{"formula": "Fe5CoPt4", "sg": "Cmmm, No. 65", "xc": "mBEEF", "magnetization M [Bohr magnetons per atom]": 1.83}
{"formula": "Ba3Cu6SiGe2", "sg": "C2/m, No. 12", "xc": "DFT (PBEsol)", "V/N [Å3/atom]": 21.1}